DFT results

crystal  symmetry  theory  shortest interatomic distance [Å]
Cu2 Hf1 S3  #11  r2SCAN  2.237
Y6AsSe5  C2/m  r2SCAN  2.808
BaCuCrTe3  P21/m  r2SCAN  2.629
As2 In5 N1 P2  #8  r2SCAN  2.190